crystal; space group; functional; remark; bulk over shear modulus; longitudinal sound speed [km/s]; transverse sound speed [km/s]; mean sound speed [km/s]; Debye temperature [K]; minimum lattice thermal conductivity [W/(m K)]
Ba2Pd5P; I4mm; r²SCAN; metallic, and in good metals electrons carry most of the heat; 3.26; 3.92; 1.83; 2.06; 217; 0.53
AuTiS2; R-3m; r²SCAN; metallic, and in good metals electrons carry most of the heat; 2.47; 4.55; 2.33; 2.61; 292; 0.72
MoFe4Pt; F-43m; r²SCAN; metallic, and in good metals electrons carry most of the heat; 1.93; 5.42; 3.00; 3.34; 425; 1.2
V4SiTe4S4; F-43m; r²SCAN; -; 1.35; 4.18; 2.55; 2.82; 293; 0.63
Sr3FeN3; Cmcm; r²SCAN; -; 2.14; 5.10; 2.74; 3.06; 348; 0.86
FeGa2Al6; P-62m; r²SCAN; metallic, and in good metals electrons carry most of the heat; 1.90; 5.97; 3.32; 3.70; 442; 1.1
La3Mg2Au2Si4; Immm; r²SCAN; metallic, and in good metals electrons carry most of the heat; 1.60; 4.85; 2.83; 3.14; 331; 0.73
CaNi5Si2; Immm; r²SCAN; metallic, and in good metals electrons carry most of the heat; 1.86; 6.17; 3.45; 3.84; 483; 1.3
tetradymite-type Bi2Te2Se; R-3m; r2SCAN+rVV10; -; 1.62; 2.68; 1.56; 1.73; 161; 0.31
CoRhGaAl; F-43m; r²SCAN; metallic, and in good metals electrons carry most of the heat; 2.17; 5.97; 3.19; 3.57; 456; 1.3
C6H2N2S2; P-1; r2SCAN+rVV10; -; 2.11; 3.73; 2.01; 2.24; 281; 0.77
LaYAsS; R3m; r2SCAN+rVV10; metallic, and in good metals electrons carry most of the heat; 1.64; 5.23; 3.03; 3.36; 343; 0.74
Hf4Bi3; I-43d; r²SCAN; metallic, and in good metals electrons carry most of the heat; 1.90; 3.56; 1.98; 2.21; 228; 0.50
MnRhZn4; Immm; r²SCAN; metallic, and in good metals electrons carry most of the heat; 1.80; 5.22; 2.95; 3.28; 408; 1.1
Ge3N4 (germanium nitride); I-43d; r²SCAN; -; 1.84; 7.85; 4.40; 4.90; 651; 1.8
BaAg2SnTeSe3; P1; r2SCAN+rVV10; -; 2.37; 2.90; 1.50; 1.68; 163; 0.35
MnGe (manganese monogermanide); C2/m; r²SCAN; metallic, and in good metals electrons carry most of the heat; 1.50; 4.54; 2.70; 2.99; 352; 0.86
Sr2BeP2; Cmc21; r²SCAN; -; 1.61; 5.17; 3.01; 3.34; 341; 0.73
ZrRhCu4; F-43m; r²SCAN; metallic, and in good metals electrons carry most of the heat; 2.62; 5.38; 2.71; 3.03; 382; 1.1
ZrInBi; I4/mmm; r2SCAN+rVV10; metallic, and in good metals electrons carry most of the heat; 2.90; 3.47; 1.69; 1.89; 192; 0.44
Tb2RuGe2; C2/m; r²SCAN; metallic, and in good metals electrons carry most of the heat; 1.86; 4.43; 2.48; 2.76; 299; 0.69
ordered Mg0.5Zn1.5IrGe; P3m1; r²SCAN; metallic, and in good metals electrons carry most of the heat; 2.32; 4.75; 2.49; 2.78; 330; 0.86
La3GeI3; I4132; r2SCAN+rVV10; metallic, and in good metals electrons carry most of the heat; 1.76; 3.27; 1.86; 2.07; 186; 0.36
Hf2Cr3Al; R-3m; r²SCAN; metallic, and in good metals electrons carry most of the heat; 1.40; 4.51; 2.73; 3.01; 350; 0.85
MgNi4Al3; R-3m; r²SCAN; metallic, and in good metals electrons carry most of the heat; 2.11; 6.55; 3.53; 3.94; 510; 1.4
TiTaS3; P21/m; r²SCAN; metallic, and in good metals electrons carry most of the heat; 1.67; 5.15; 2.97; 3.30; 377; 0.91
Ca2Au5Zn5; Pmmm; r²SCAN; metallic, and in good metals electrons carry most of the heat; 2.84; 3.65; 1.78; 2.00; 225; 0.57
Cu2ScAlO4; P-3m1; r²SCAN; -; 2.72; 7.11; 3.53; 3.96; 526; 1.6
ZrFe6Al6; Immm; r²SCAN; metallic, and in good metals electrons carry most of the heat; 1.30; 6.83; 4.20; 4.64; 577; 1.5
La4Pd5Au2; P2/m; r²SCAN; metallic, and in good metals electrons carry most of the heat; 3.53; 3.57; 1.62; 1.83; 191; 0.47
Th2Mn12P7; P-6; r²SCAN; metallic, and in good metals electrons carry most of the heat; 1.24; 5.22; 3.25; 3.59; 437; 1.1
Ca2UO5; P21/c; r²SCAN; -; 2.75; 5.10; 2.52; 2.83; 345; 0.95